First-principles data

With PBEsol, we obtain for TiSc₂CaO₆ (R-3, No. 148) a Hill shear modulus of 65.06 GPa, an E_Hill of 163.6 GPa, an elastic stiffness constant C11 of 298.4 GPa, an elastic stiffness constant C12 of 100.9 GPa and an elastic stiffness constant C13 of 43.03 GPa.

With SevenNet-l3i5 (machine-learned potential), we obtain for Pt2Pd3 (I4/mmm) a Hill shear modulus of 57.09 GPa, an E_Hill of 155.9 GPa, an elastic stiffness constant C11 of 301.8 GPa, an elastic stiffness constant C12 of 110.3 GPa, an elastic stiffness constant C13 of 169.1 GPa and an elastic stiffness constant C33 of 233.1 GPa.

Calculations on CaSiSeO₆ (P312, No. 149) with PBEsol yield a Hill shear modulus of 74.57 GPa, an E_Hill of 188.6 GPa, an elastic stiffness constant C11 of 329.9 GPa, an elastic stiffness constant C12 of 117.7 GPa and an elastic stiffness constant C13 of 58.09 GPa.

Calculations on Nb₄As₃P (C2, No. 5) with r2SCAN yield a Hill shear modulus of 101.5 GPa, an E_Hill of 255.7 GPa, a frequency of the highest optical mode at Γ in the computed cell of 350.9 cm⁻¹, an energy of mixing ΔE_mix (reference states: NbAs and NbP, both in space group I41md) of 10.63 meV atom⁻¹, a VRH Poisson's ratio of 0.260 and a longitudinal sound velocity vl (polycrystalline) of 6.419 km/s.

With PET-OMat-S (machine-learned potential), we obtain for AuGeBi (P3m1, No. 156) (remark: doubtful: it relaxed to a cell whose proportions differ from the given one's by over 8%) a Hill shear modulus of 7.12 GPa, an E_Hill of 20.30 GPa, an elastic stiffness constant C11 of 75.25 GPa, an elastic stiffness constant C12 of 61.37 GPa, an elastic stiffness constant C13 of 28.87 GPa and an elastic stiffness constant C33 of 49.27 GPa.

With PET-OMat-S+D3(BJ) (machine-learned potential), we obtain for AuS₂Br (C222₁, No. 20) a Hill shear modulus of 8.22 GPa, an E_Hill of 21.40 GPa and a VRH Poisson's ratio of 0.302.

Calculations on Ga₄InAs₅ (I-4, No. 82) with PBEsol yield a Hill shear modulus of 38.96 GPa, an E_Hill of 97.69 GPa, an elastic stiffness constant C11 of 110.1 GPa, an elastic stiffness constant C12 of 39.78 GPa and an elastic stiffness constant C13 of 48.22 GPa.

Calculations on AlSiS3 (C2/m) with PET-MAD-S 1.6+D3(BJ) (machine-learned potential) (remark: doubtful: it relaxed to a cell whose proportions differ from the given one's by over 8%) yield a Hill shear modulus of 22.80 GPa, an E_Hill of 56.04 GPa, a frequency of the highest optical mode at Γ in the computed cell of 584.1 cm⁻¹ and a VRH Poisson's ratio of 0.229.

Calculations on AlGaSb₂ (Pmm2, No. 25) with PET-OMat-S (machine-learned potential) yield a Hill shear modulus of 28.99 GPa, an E_Hill of 72.27 GPa, a VRH Poisson's ratio of 0.247, a calculated Vickers hardness (empirical relation) of 4.377 GPa, a longitudinal sound velocity vl (polycrystalline) of 4.287 km/s and a polycrystalline transverse sound velocity of 2.486 km/s. As measured, Al0.5Ga0.5Sb (alloy, F-43m) has a Knoop hardness of 335 kgf/mm² (polycrystal).

Calculations on NbAsP (C2/m, No. 12) with PBEsol yield a Hill shear modulus of 99.09 GPa, an E_Hill of 243.4 GPa, a VRH Poisson's ratio of 0.228, a longitudinal sound velocity vl (polycrystalline) of 6.545 km/s, a polycrystalline transverse sound velocity of 3.885 km/s and an elastic-constant Debye temperature TD of 500.5 K.

With PBEsol, we obtain for NbLaO₄ (P2/c, No. 13) a Hill shear modulus of 58.81 GPa, an E_Hill of 155.6 GPa, a VRH Poisson's ratio of 0.323, a longitudinal sound velocity vl (polycrystalline) of 6.088 km/s and a polycrystalline transverse sound velocity of 3.112 km/s.

With PET-OMAD-S (machine-learned potential), we obtain for PdMo (Pmma, No. 51) a Hill shear modulus of 104.3 GPa, an E_Hill of 274.5 GPa, a VRH Poisson's ratio of 0.316, a longitudinal sound velocity vl (polycrystalline) of 5.824 km/s, a polycrystalline transverse sound velocity of 3.019 km/s and an elastic-constant Debye temperature TD of 410.8 K.

With PET-OMat-S (machine-learned potential), we obtain for RuGa2 (P4/mmm) a Hill shear modulus of 63.58 GPa, an E_Hill of 161.7 GPa, a frequency of the highest optical mode at Γ in the computed cell of 304.4 cm⁻¹, a VRH Poisson's ratio of 0.272, a longitudinal sound velocity vl (polycrystalline) of 5.127 km/s and a polycrystalline transverse sound velocity of 2.870 km/s.

Calculations on LiAu₃Y₄ (P4/mmm, No. 123) with PET-MAD-S 1.6 (machine-learned potential) yield a Hill shear modulus of 27.27 GPa, an E_Hill of 71.61 GPa, an elastic stiffness constant C11 of 108.3 GPa, an elastic stiffness constant C12 of 51.02 GPa, an elastic stiffness constant C13 of 43.02 GPa and an elastic stiffness constant C33 of 88.33 GPa.

Calculations on LiCdCl3 (Pm-3m) with PBEsol yield a Hill shear modulus of 11.50 GPa, an E_Hill of 31.20 GPa, an elastic stiffness constant C11 of 67.39 GPa, an elastic stiffness constant C12 of 20.43 GPa and an elastic stiffness constant C44 of 6.82 GPa.

Calculations on CdAuAgGeTe₄ (I-4, No. 82) with SevenNet-l3i5 (machine-learned potential) yield a Hill shear modulus of 10.36 GPa, an E_Hill of 28.49 GPa, an elastic stiffness constant C11 of 47.05 GPa, an elastic stiffness constant C12 of 33.44 GPa, an elastic stiffness constant C13 of 33.64 GPa and an elastic stiffness constant C33 of 45.09 GPa.